{"formula": "La2Cu2O5", "sg": "Pbam", "case": "+1.6% biaxial strain in the (100) plane, other dimensions held", "xc": "r²SCAN", "mean nearest-neighbor separation [Å]": 2.041, "minimum first-shell coordination distance d_min of Cu [Å]": 1.899, "longest center-to-vertex distance in the Cu coordination polyhedron [Å]": 1.979}